antifluorite K2PtBr6; PBE; mean electron effective mass: 0.49 m_e
SbSI in Pnma, orthorhombic, uniaxial strain ∥ [001]: +0.75%; LDA; mean electron effective mass: 0.31 m_e
MgSn2ZnO4 in P4mm, tetragonal; PBE+D3(BJ); mean electron effective mass: 0.53 m_e
Ag2In2IClBr2 in P4mm; r2SCAN; mean electron effective mass: 0.43 m_e
Hf2ZrSnO8 in P1, +2.4% uniaxial strain along [001]; r2SCAN; mean electron effective mass: 1.36 m_e
Si2N2O in Cmc21; PBE; mean electron effective mass: 0.46 m_e
Ge4SSe2Te in Pm, monoclinic; r2SCAN+rVV10 (remark: doubtful); mean electron effective mass: 0.28 m_e
La2LuAlO6 in C2/m, monoclinic, uniaxial strain ∥ [001]: +0.8%; PBE+D3; mean electron effective mass: 0.86 m_e
Sc5AlIn2N8 in P2, monoclinic, -2.25% biaxial (001) strain at constant perpendicular cell length; mBJ (remark: doubtful); mean electron effective mass: 0.57 m_e
AlGa3O6 in R3, rhombohedral, (10-10) biaxial strain, ε = +1.6%; PBEsol; mean electron effective mass: 0.26 m_e
CdZnSSe in P3m1, trigonal; LDA; mean electron effective mass: 0.09 m_e
YPaO4 in I4_1/amd, tetragonal, (001) biaxial strain, ε = +3%; r2SCAN; mean electron effective mass: 2.34 m_e
Sc3In2Al3N8 in Cm, +1.5% biaxial strain in the (010) plane; SCAN; mean electron effective mass: 1.41 m_e
Sc2GeSiO7 in Cm, +2.4% biaxial strain in the (010) plane; PBE; mean electron effective mass: 2.62 m_e
Na3V6N11 in P4bm, tetragonal; r2SCAN; mean electron effective mass: 1.57 m_e
WMoSe4 in P-6m2, hexagonal; GFN1-xTB (tight binding) (remark: doubtful); mean electron effective mass: 1.06 m_e
HgZn2S3 in P3m1, trigonal, (0001) biaxial strain, ε = -0.5%; r2SCAN; mean electron effective mass: 0.15 m_e
Al2AsSb in P-4m2, -3% uniaxial strain along [100]; r2SCAN; mean electron effective mass: 0.19 m_e
GeSiO4 in P2_1/c, monoclinic, keeping the SnSiO4 lattice; r2SCAN; mean electron effective mass: 0.19 m_e
BaSnS3 in P6_3/mmc, hexagonal; PBEsol (remark: doubtful: the gap is so narrow that the bands may be inverted); mean electron effective mass: 0.44 m_e
Sc2In2AlN5 in Cm; PBE; mean electron effective mass: 0.57 m_e
ZrNCl in R-3m, -3% biaxial strain in the (0001) plane; LDA; mean electron effective mass: 0.77 m_e
BiNbTe5 in Pm, monoclinic; PBE (remark: doubtful); mean electron effective mass: 1.96 m_e
Cu2InAlSe4 in I-4, tetragonal, uniaxial strain ∥ [100]: +1.5%; PBEsol (remark: doubtful: the gap is so narrow that the bands may be inverted); mean electron effective mass: 0.04 m_e